{"formula": "exit-channel complex of the gas-phase RhCl3 + SiH3 → RhCl2 + SiH3Cl abstraction", "case": "S = 1/2", "xc": "PW6B95-D3(BJ)//ωB97X-D3(BJ)", "remark": "not checked against measurements; a ground state's spin is unsure", "relative enthalpy at 298 K (vs. separated reactants) [kJ/mol]": -319.0}
{"formula": "amorphous mixed oxide of indium, gallium and zinc in the atomic proportions 4:1:1", "case": "O atom (neighbours In at 2.12 Å (which has 5 O), In at 2.15 Å (5 O), In at 2.17 Å (5 O), In at 2.20 Å (5 O)), pristine structure from quench run 1, 1 eV line broadening, absolute energy scale set by the measured peak of ZnO", "xc": "r2SCAN with half a core hole", "remark": "such values missed their lab check; a learned potential made the glass", "rising-edge energy at 0.25 Mb in the O K-edge absorption spectrum [eV]": 531.63, "O K-edge XAS centroid (528–548 eV) [eV]": 538.69, "O K-edge XANES peak energy (peak 1 of 2) [eV]": 533.7, "energy of the 2nd of 2 maxima in the oxygen K-edge X-ray absorption spectrum [eV]": 539.8}
{"formula": "reaction HCOOH* → CHOH* + O* on Rh(211) precovered with 1.7 hfac per nm²", "case": "1.78 nm² cell, hfac: hexafluoroacetylacetonate", "xc": "harmonic transition-state theory on rev-vdW-DF2", "remark": "this method missed its lab check on clean surfaces' barriers; the search may have missed a lower arrangement of the layer; any barrier to entering the layer is left out", "log10(reaction probability per collision from the gas) at 300 °C, site blocking by the layer ignored": -4.6}
{"formula": "gallium-doped Hf0.5Zr0.5O2 in the polar Pca2_1 phase, Ga on 6.25% of cation sites with compensating V_O on 1.56% of O sites", "case": "(111) epitaxial film, +2% biaxial strain, alloy modeled by one Hf15Zr15Ga2O63 SQS", "xc": "r2SCAN+rVV10", "cell volume normalized per cation site [Å3]": 34.02, "mean anion polar displacement (fluorite reference) [angstrom]": 0.230, "average in-plane stress (positive = tensile, negative = compressive) [GPa]": 5.2}
{"formula": "β-Ga2O3", "sg": "C2/m", "case": "Re on Ga's site, on the 4i site with 6 O neighbours at a mean 2.00 Å", "xc": "r2SCAN with HSE06 band edges", "no-phonon line energy for electron trapping by the defect in charge state +2 [eV]": 2.38, "relaxation energy for electron capture in charge state +2 [eV]": 0.81, "average phonon energy ⟨ħω⟩ for electron trapping at a defect of charge +2 [meV]": 82, "Huang–Rhys factor (lower bound) for electron capture in the +2 charge state": 9.9, "classical nonradiative multiphonon (NMP) barrier for electron capture in charge state +2 [eV]": 0.77, "emission bandwidth at 300 K for electron capture by a center of charge +2 [eV]": 0.63}
{"formula": "the 180° domain wall on (10-10) in wurtzite Al0.926Mg0.037Ti0.037N", "case": "the zigzag inversion boundary IDB*, one random arrangement of 216 sites", "xc": "HSE06 on r2SCAN+rVV10 geometries", "remark": "not checked against measurements", "σ_DW [mJ/m²]": 225, "average Peierls-type barrier for one-step motion of a flat domain wall [mJ/m²]": 476}
{"formula": "gaseous P2", "case": "name: diphosphorus", "xc": "CCSD(T)//ωB97X-D3(BJ)", "remark": "not checked against measurements", "IE_ad [eV]": 10.47, "E(neutral) − E(anion) with both at the neutral equilibrium geometry [eV]": 0.34, "adiabatic electron affinity EA_ad [eV]": 0.56, "vertical detachment energy (VDE) of the anion [eV]": 0.56}
{"formula": "gas-phase reaction MoCl(NMe2)4 → Mo(NMe2)4 + Cl", "xc": "a collision-limit estimate on ωB97M-V//PBE0-D3(BJ)", "remark": "not checked against measurements; the functionals disagree widely", "upper bound on log10(k∞/s⁻¹) at 200 °C": -15.0, "upper bound on log10(k∞/s⁻¹) at 300 °C": -9.7, "upper bound on log10(k∞/s⁻¹) at 400 °C": -5.9}
{"formula": "clean (0001) surface of ruthenium", "case": "reaction CF3C2H4SH → C3H4F3S* + H* (by C-H scission), A = 1.01 nm² per cell", "xc": "optB88-vdW//r2SCAN+rVV10", "remark": "not checked against measurements", "E(adsorbed products) − E(separated reactants), with the surface annealed [eV]": -1.77}
{"formula": "wurtzite AlN with 16.7% Mg and 16.7% Hf on the cation sublattice", "case": "(0001) epitaxial film, +3% biaxial strain, alloy modeled by one Al32Mg8Hf8N48 SQS", "xc": "r2SCAN meta-GGA", "remark": "not checked against measurements", "ε_⊥(0) relative to c at fixed strain": 9.43, "static dielectric constant parallel to c at constant strain, ε_∥^S": 14.32}
{"formula": "M-phase (P21/c) HfO2 (010) film with 3 layers of metal ions and vacuum on both sides", "case": "zero adsorbate coverage", "xc": "r2SCAN+rVV10", "remark": "this method missed its lab check; it may have no barrier to the lower form; only metastable", "deviation of the cation interplanar spacing d_1,2 from its bulk value (planes indexed from the surface, averaged over the two film surfaces) [%]": -0.3}
{"formula": "beta-Si3N4", "sg": "P63/m", "case": "B on Si's site next to B on Si's site, charge -1, spin 1/2, about Cs symmetry, nucleus: N with 2 B at 1.71 to 1.73 Å and 1 Si at 1.81 Å, with the most spin", "xc": "HSE06 hybrid DFT", "¹⁴N principal hyperfine coupling constant (smallest in magnitude) [MHz]": -2.64, "¹⁴N A-tensor eigenvalue of intermediate magnitude [MHz]": -2.90, "largest-magnitude principal component of the nitrogen-14 hyperfine interaction [MHz]": 117, "core-polarization contribution to the ¹⁴N isotropic hyperfine coupling constant [MHz]": -40.5}
{"formula": "OH-covered Cu2O(100) (5.6 bridging OH per nm²), a model for native Cu oxide", "case": "HfCl4 adsorbed on a full inhibitor layer of acetic acid (bound by AcOH + OH* → C2H3O2* + H2O; 5.6 per nm²), less one molecule per cell,, surface cell area 1.43 nm², p = 10 Pa", "xc": "transition-state theory on r2SCAN+rVV10", "remark": "not checked against measurements; with estimated vibrations", "log10 of the equilibrium fractional coverage by the intact molecule at 250 °C, ignoring reactions": 0.0}
{"formula": "gas-phase reaction Al(iPr-amd)I2 → Al(CH3)I2 + CH3CH(CH3)NC(CH3)NCHCH3", "case": "iPr-amd: N,N'-diisopropylacetamidinate", "xc": "RPBE//PBE0-D3(BJ)", "remark": "not checked against measurements", "ΔH_298K of reaction [kJ/mol]": 199.1}
{"formula": "aqueous cleavage of the Si-Si bond of Si(OH)3-SiH2BH3⁻ (a cluster model of boron-doped silicon) by HF", "case": "3 additional explicit water molecules, 1 M etchant, associative mechanism", "xc": "LC-ωPBE-D3(BJ)/SMD//B3LYP-D4", "remark": "this method missed its lab check", "Gibbs free energy barrier at 25 °C (largest rise from the reactants or any preceding minimum) [kJ/mol]": 189.6, "lg(k/s⁻¹) per bond from Eyring theory at 25 °C and c(etchant) = 1 mol/L": -20.4}
{"formula": "gaseous ReHCl4", "xc": "ωB97X-D3(BJ)", "μ_tot [D]": 0.05}
{"formula": "dissociation of adsorbed Al(CH3)3 into adsorbed Al(CH3)2 and CH3 on Al-terminated θ-CuAl2(001) with 2.2 preadsorbed acetylacetonate ligands per nm²", "case": "1.83 nm² cell, acac: acetylacetonate", "xc": "optB88-vdW//rev-vdW-DF2", "remark": "this method puts whole depositions too far uphill; the surface itself rearranges; the layer rearranges into a higher form than its reference, and a lower one may exist; the layer has a lower arrangement that the search missed", "ΔE_rxn (species adsorbed separately) [eV]": -0.69}
{"formula": "TiO2 with a rutile-type crystal structure", "case": "(111)-oriented film strained by 50% of its lattice mismatch with IrO2, C2/m phase", "xc": "DFT-LDA", "remark": "not checked against measurements; its symmetry isn't settled", "ΔE_strain relative to the unstrained structure [meV per formula unit]": 9.1, "⟨σ_∥⟩ (tension positive) [GPa]": -0.9, "in-plane film strain due to the basal lattice mismatch (positive if tensile) [%]": -1.23, "c-parameter misfit strain imposed on the film plane (+ tensile, − compressive) [%]": 3.78}
{"formula": "a free-standing (112) film of 8 cation layers cut from tetragonal (P42/nmc) ZrO2", "case": "indexed on a 3.6 × 3.6 × 5.2 Å cell, with 3 H2O taken up on each face per 37 Å² cell", "xc": "r2SCAN+rVV10", "remark": "the same calculation in HSE06 missed its lab check; it may have no barrier to the lower form; some molecules are loosely bound and turn easily; sensitive to the arrangement of H; only metastable; the k-mesh can miss a band edge", "mean bulk-based ionization potential (IP) of the top and bottom surfaces [eV]": 7.24}
{"formula": "an O vacancy near the interface of amorphous SiO2 on amorphous InGaZnO4 (model 2)", "case": "1.3 Å into the amorphous InGaZnO4 from interface 2, total charge +2, reaction: H in the O vacancy + H on a nearby anion → the vacancy + H2", "xc": "r2SCAN + harmonic transition-state theory", "remark": "one path at one site in one model; the reactants have a lower arrangement; only H's modes are counted, with one too many at the saddle; no tunnelling; not checked against measurements", "H/D KIE for the forward step at 125 °C": 1.8, "H/D KIE for the forward step at 400 °C": 1.3}
{"formula": "Al(CH3)3F on the (321) surface of molybdenum", "xc": "rev-vdW-DF2", "remark": "a bond is so stretched that an adsorbate may be little more than its pieces", "Bader charge on the adsorbate (net) [e]": -0.72, "adsorbate-induced work function change, one adsorbate per 1.11 nm² [eV]": -0.12, "maximum harmonic vibrational wavenumber of the adsorbate [cm^-1]": 3010}
{"formula": "alpha-SnO", "sg": "P4/nmm", "case": "Al on Sn's site, in the growth that favours it most, with chemical potentials relative to the elements of -4.02 eV for Al and 0 eV for Sn", "xc": "r2SCAN+rVV10 with HSE06 band edges", "remark": "an unsure finite-size correction; not checked against measurements", "formation energy (charge +1, Fermi level at VBM) [eV]": 2.05, "defect formation enthalpy with the Fermi energy at midgap [eV]": 2.19}
{"formula": "van der Waals stack of 6 MoSe2 monolayers arranged as AbA/BcB/AbA/BcB/AbA/BcB", "case": "sites labeled bottom to top, uppercase for anions and lowercase for cations", "xc": "DFT-LDA", "remark": "not checked against measurements", "interplanar spacing across the van der Waals gap between layers 1 and 2 from the bottom [angstrom]": 3.037, "interplanar spacing across the van der Waals gap between layers 2 and 3 from the bottom [angstrom]": 3.048, "interplanar spacing across the van der Waals gap between layers 3 and 4 from the bottom [angstrom]": 3.050, "interplanar spacing across the van der Waals gap between layers 4 and 5 from the bottom [angstrom]": 3.049, "interplanar spacing across the van der Waals gap between layers 5 and 6 from the bottom [angstrom]": 3.040}
{"formula": "amorphous mixed oxide of indium, gallium and zinc in the atomic proportions 1:3:2", "case": "O atom (neighbours Ga at 1.86 Å (which has 4 O), Ga at 1.88 Å (3 O), Zn at 1.97 Å (4 O); 2.87 Å from the defect) at an O vacancy (charge +1; the missing O was bonded to 2 Ga and 1 Zn; nearest metals Ga at 1.7 Å, Zn at 2.9 Å, Ga at 3.0 Å, Ga at 3.1 Å and Ga at 3.3 Å)", "xc": "HSE06 on r2SCAN geometries", "remark": "not checked against measurements; a learned potential made the glass; this form is never the stable one in HSE06", "¹⁷O a_iso [MHz]": -82.0, "smallest-magnitude principal value of the ¹⁷O hyperfine tensor [MHz]": -71.0, "intermediate-magnitude principal value of the ¹⁷O hyperfine tensor [MHz]": -72.0, "¹⁷O hyperfine tensor eigenvalue of greatest magnitude [MHz]": -104}
{"formula": "the reaction 39 NiSi(s) + Ni(iPr-amd)2(g) → 20 Ni2Si(s) + Si3N4(s) + 16 SiC(s) + 17 H2(g)", "case": "iPr-amd: N,N'-diisopropylacetamidinate", "xc": "r2SCAN+rVV10//rev-vdW-DF2", "remark": "this method missed its lab check, putting depositions too far uphill", "ΔE_rxn (electronic) [eV]": -8.23, "ΔG_rxn (200 °C, each gas at 1 bar) [eV]": -20.15, "ΔG_rxn (300 °C, each gas at 1 bar) [eV]": -21.89, "ΔG_rxn (400 °C, each gas at 1 bar) [eV]": -23.60}
{"formula": "complex of one oxygen vacancy and 2 hydrogen atoms near the a-Al2O3/a-SiO2 interface", "case": "2.1 Å from interface 1 on the amorphous Al2O3 side", "xc": "HISS", "remark": "one site in one model; not checked against measurements", "total binding energy with respect to 2 isolated H atoms (positive = stable), with the charge state held at +1 [eV]": 4.01, "total binding energy with respect to 2 isolated H atoms (positive = stable), with the charge state held at 0 [eV]": 5.92, "E_b relative to 2 free H atoms (positive if bound), E_F at the CBM of a-Al2O3 [eV]": 5.92}
{"formula": "amorphous In-Ga-Zn oxide (In:Ga:Zn = 2:2:1)", "case": "In atom (bonded to 5 O at 2.03 to 2.21 Å), defect-free, quenched sample 6", "xc": "LAK on r2SCAN geometries", "remark": "such values missed their lab check, which had only other elements; a learned potential made the glass", "¹¹⁵In quadrupolar coupling constant C_Q [MHz]": 330}
{"formula": "I/RuAl(110) with 12.0 I atoms nm⁻² adsorbed on the originally clean surface", "case": "surface area of 1.00 nm² per cell", "xc": "r2SCAN+rVV10", "remark": "a rebuilt layer, which a real surface needn't reach; r2SCAN+rVV10's magnetism here may be an artefact; this method missed its lab check on level shifts", "WF [eV]": 5.61, "Δφ vs. the unmodified surface [eV]": 0.78}
{"formula": "the gas-phase dissociative ionization e⁻ + GeHCl2 → GeCl2⁺ + H + 2 e⁻", "xc": "ωB97M-V//ωB97X-D3(BJ)", "remark": "not checked against measurements", "E_th (thermochemical, 0 K) [eV]": 11.36}
{"formula": "an O vacancy in amorphous InGaZnO4 of low density (5.53 g/cm³)", "case": "mean over 5 sites with 2 In + 1 Ga around the O site", "xc": "HSE06 hybrid DFT", "remark": "a learned potential made the glass; not checked against measurements; the RPA puts such levels lower in energy; some of its traps are shallow in r2SCAN, and may ionise in a larger cell", "(2+/0) level's depth below the conduction band minimum [eV]": 0.18, "+2/0 defect level depth below the conduction band edge (positive = below E_C), after any hop to a lower-energy site in each charge state [eV]": 0.12, "+2/0 transition level below the conduction band, with both charges kept at one site [eV]": 0.32}
{"formula": "gaseous RuOBr2⁺", "case": "doublet, cation of: dibromooxoruthenium", "xc": "ωB97X-D3(BJ)", "energy of zero-point vibrations [eV]": 0.140}
{"formula": "Mo3Al8", "sg": "C2/m", "xc": "rev-vdW-DF2", "minimum Al-Al distance [angstrom]": 2.655, "shortest Al-Mo interatomic distance [angstrom]": 2.552, "minimum Mo-Mo distance [angstrom]": 3.355}